{"compound": "monoclinic ordered GeBr₀.₅Cl₃.₅", "space_group": "Pm, No. 6", "method": "rev-vdW-DF2", "V/N [A^3/atom]": 30.3}
{"compound": "tetragonal Ca₃Ni₂BN₄", "space_group": "P4̄m2, No. 115", "method": "DFT (r2SCAN)", "mass density [g/cm³]": 3.61, "signed distance to the hull of all other phases (positive above) [meV/atom]": 80, "atomisation energy per atom [eV per atom]": 4.97, "density of states at the Fermi level [per eV per atom]": 0.22}
{"compound": "rhombohedral InGeCl₃", "space_group": "R3m, No. 160", "method": "r2SCAN+rVV10", "mass density [g/cm³]": 3.21, "signed distance to the hull of all other phases (positive above) [meV/atom]": 222, "atomisation energy per atom [eV per atom]": 3.08}
{"compound": "Ca3SnS4", "space_group": "Pmmm", "method": "hybrid DFT (HSE06)", "magnetic moment per atom [Bohr magnetons per atom]": 0.00}